{"formula": "PbSnPd2F12", "sg": "R-3m, #166", "xc": "SevenNet-l3i5 (machine-learned potential)", "remark": "doubtful: the cell and its end members may not have kept one structure", "PdPbF6–PdSnF6 mixing energy (R-3m endmembers as reference) [meV per atom]": -0.198}